Calculated properties

| Crystal | Symmetry | Theory | Enthalpy of mixing ΔH_mix from the P-3m1 end members NaLiV2S4 and NaLiV2Se4 [meV atom⁻¹] |
|---|---|---|---|
| Na2Li2V4Se5S3 | Cm | MACE-MPA-0 (machine-learned potential) | 16.62 |